When heavily gallium-doped 3C-SiC (F-43m, doping concentration 1.8×10²¹ cm⁻³, 3.7% C-site substitution) (regularly spaced neutral dopants, constrained to the pristine r2SCAN cell, no SO coupling) is calculated with DFT-r2SCAN (remark: not checked against measurements; the valence band edge is ill-defined), the calculated mean energy of the majority-spin Ga p level in the gap (above the valence band edge) is 0.83 eV, the calculated bottom of the majority-spin Ga p level in the gap (above the valence band edge) is -0.090 eV, the calculated top of the majority-spin Ga p level in the gap (above the valence band edge) is 1.44 eV, the electron occupancy of the spin-up (majority) Ga p level in the gap is 96 % and the share on Ga of the majority-spin Ga p level in the gap is 31 %.

We ran optB88-vdW//rev-vdW-DF2 on the reaction CH3C(CH)N* + O* → CH2C(CH)N* + OH* on Mo(111) (remark: the same calculation in rev-vdW-DF2 missed its lab check) and found that its activation barrier with respect to the separately adsorbed reactants is 1.16 eV.

We ran RPBE on Cu self-diffusion along the Σ3 (112)[1-10] symmetric tilt grain boundary in fcc Cu (remark: the same calculation in r2SCAN missed its lab check) and found that its diffusion activation energy along [1-10], including any defect formation is 0.99 eV, its diffusion activation energy along [11-1], including any defect formation is 1.24 eV and its change in diffusion activation energy from bulk to boundary (direction of lowest activation energy) is -0.70 eV.

When gaseous SiMe2F(NHSiMe3) (name: fluorodimethyl(trimethylsilylamino)silane) is calculated with ωB97X-D3(BJ), the central-atom Hirshfeld charge q(Si) is 0.47 e, the Hirshfeld charge on each CH3 ligand is -0.07 e, the net atomic charge of fluorine in the Hirshfeld scheme is -0.22 e and the Hirshfeld charge on the trimethylsilylamido ligand is -0.10 e.

When an O vacancy paired with H at an interstitial site (V_O–H_i) in wurtzite zinc oxide (P63mc, hexagonal) (μ_tot(q = +3) = 0 μB, μ_tot(q = +2) = 1 μB, q = +3 in a metastable atomic configuration) is calculated with DD-r²SCAN (remark: one charge is never the lowest (negative U); the pair isn't bound at some charges; such values missed their lab check), the relaxation energy in charge state +3, from the equilibrium geometry of charge state +2 is 1.28 eV.

We ran DFT-r2SCAN on an O atom (bonded to 1 In, 1 Ga and 1 Zn; 3.03 Å from the defect) at interstitial H (charge -1; as H on metal; nearest metals In at 1.8 Å, In at 2.3 Å, In at 2.4 Å, Zn at 2.7 Å and In at 3.4 Å) in amorphous In-Ga-Zn oxide (In:Ga:Zn = 5:1:3) (remark: not checked against measurements; a learned potential made the glass; usually not the lowest form at this charge; includes a lasting rearrangement of the glass; without the cell's charged background, about 0.2 eV higher per unit of positive charge; with the core hole its sign may differ) and found that its initial-state chemical shift of the O 1s binding energy from its mean in the defect-free film is -0.68 eV and its initial-state O 1s core-level binding energy shift relative to the same atom in the defect-free structure is -0.04 eV.

When Au3In (Pmmn, orthorhombic) (with b the longer of the a and b axes) is calculated with RPBE (remark: not checked against measurements), the aa component of the squared intraband plasma frequency, (ħω_p,aa)² is 76.5 eV², the square of the intraband plasma energy along the b axis is 61.9 eV² and the cc component of the squared intraband plasma frequency, (ħω_p,cc)² is 51.6 eV².

When the aqueous conversion of [Al(C6H8N3O2)(H2O)3]²⁺ (octahedral, singlet, ligand bound by 1 amine N, 1 carboxyl O and 1 ring N, protonated at ring N) to [Al(C6H9N3O2)(OH)(H2O)3]²⁺ (octahedral, singlet, ligand bound by 1 carboxyl O and 1 ring N, protonated at amine N and ring N) (balanced by liquid water; ligand, in any protonation state: L-histidinate) is calculated with ωB97M-V/SMD//B3LYP-D4 with no outer waters (remark: not checked against measurements), the ΔG° at 25 °C is 11.5 kJ/mol.

We ran ωB97X-D3(BJ) on the gas-phase reaction HfCl4 + Si(OOH)(OSiH3)3 → Hf(OOSi(OSiH3)3)Cl3 + HCl (second reactant: a molecular model of a hydroperoxide; surface modeled: silica) (remark: the new group bends back onto the metal, which a surface may not allow) and found that its length of the newly formed Hf–O bond in the first product is 2.04 Å, its Mayer bond index for the Hf-O bond formed in the first product is 0.79 and its q_Hf (Hirshfeld, product 1) is 0.63 e.

When the reaction Cl* + H* → HCl(g) (recombinative desorption) at neighbouring atoms of two dimers in one row (Si-Cl and Si-H) on H-precovered Si0.75Ge0.25(001)-(2×1), reaction site excepted (slab model with a 2.41 nm² lateral cell) is calculated with HSE06-D3(BJ)//r²SCAN+rVV10 with a ωB97M-V cluster correction (remark: r2SCAN+rVV10 missed its lab check on barriers; a lower path may exist; one random arrangement of the alloy; the saddle may be that of another motion), the activation energy Ea is 3.26 eV, the reverse activation energy from the adsorbed products is 0.05 eV and the ΔE‡_overall, largest rise from any state to a subsequent one, desorption step included is 3.26 eV.

We ran DD-RSH-CAM on H at an interstitial site (H_i) in FeSi-type ruthenium monosilicide (remark: this method missed its lab check) and found that its maximum stable charge state, q_max is 1 e and its minimum stable charge q_min is 0.00 e.

We ran RPBE-D3//r²SCAN+rVV10 on NO adsorbate on the (101) surface of α-cristobalite SiO2 with a single silanol coverage of 4.9 per nm² (molecular adsorption, coverage 0.61 nm⁻²) (remark: the same calculation in r2SCAN+rVV10 missed its lab check) and found that its binding energy to the surface (negative if bound) is -0.15 eV.